DFT results

| formula | symmetry | method | calculated electronic band gap [eV] | experiment |
|---|---|---|---|---|
| Ag2Te | P212121 | r2SCAN+D3(BJ)-ATM | 0.21 | Ag2Te (P21/c): band gap = 0.06 eV (bulk) |